First-principles data

- BaSr₂Zn(110) slab (#123), slab thickness = 11.2 Å: optB88-vdW density of states N(E) averaged over approximately E_F ± 0.2 eV 0.854 states/eV per atom
- NaBa4CuC2O10 (I-42m): evGW0@r2SCAN calculated largest energy gap near the Fermi level 3.916 eV, calculated E_gap (HOMO-LUMO) 3.916 eV
- InSn₅Y₈ (#82), neutral Sn vacancy (site 2 of 2), pure-element reservoirs, 28-atom supercell: r2SCAN meta-GGA ΔE_f 2.87 eV
- CSi(010) slab (#38), slab thickness = 9.4 Å: DFT (PBEsol) electron work function 4.50 eV; vs experimental value: CSi (phase not stated): work function = 3.5 eV (apparent (Richardson) work function, thermionic emission)
- GeO₄Sr₂ (#14), In at the Sr position (8-fold site), 1/8 substitution: r2SCAN meta-GGA total spin moment m_s of the cell 1 μ_B, largest single-site spin moment (m_max) 0.244 μ_B
- USeO5 (P21/m), sheet, 2 layers: r2SCAN+D3(BJ)-ATM orientationally averaged effective hole mass (harmonic average) 2.928 m_e
- Ir₂Mg₂Si (#12), Ag at the Ir position, 1/12 substitution: PET-MAD-S 1.6 (machine-learned potential) substitution energy 1.62 eV
- Co₇Cu₃ (#156): DFT (PBEsol) heat of formation 0.05 eV/atom
- CoGa₄Rh₃(110) slab (#123), slab thickness = 6.3 Å: PET-OMat-S (machine-learned potential) surface energy σ 1.20 J/m2
- IrPTe(001) slab (#198), slab thickness = 15.1 Å: SG4 E_vac − E_CBM 4.51 eV
- AcO₃Sc (#167), neutral O vacancy, pure-element reservoirs, 40-atom supercell: HSE06 hybrid DFT (remark: doubtful: it includes the strain energy of another functional's geometry) ΔE_f 6.46 eV
- Au₆CaSi₂ (#123), neutral Si vacancy, 36 atoms per supercell: DFT (PBEsol) density of states N(E) averaged over approximately E_F ± 0.4 eV 0.327 states/eV per atom
- RuSn(110) slab (#221), slab thickness = 4.5 Å: r2SCAN meta-GGA surface energy σ 1.30 J/m2
- NiPt₄V₅(101) slab (#123), slab thickness = 7.9 Å: DFT (PBEsol) electron work function 4.62 eV
- Al₂MgZn₂ (#139), Ag at the Zn position, 1/10 substitution: DFT (PBEsol) density of states N(E) averaged over approximately E_F ± 0.4 eV 0.329 states/eV per atom
- GeMg₄Se₈Si (#216): PET-MAD-S 1.6 (machine-learned potential) VRH shear modulus G 33.60 GPa, E_VRH 85.34 GPa, highest Γ-point phonon frequency of the simulation cell 372.8 cm⁻¹, E_mix (ref. Mg₂SiSe₄ and Mg₂GeSe₄, both Fd3̄m) 1.077 meV per atom, Voigt-Reuss-Hill Poisson ratio ν_VRH 0.270, longitudinal sound velocity v_l (polycrystalline) 4.947 km/s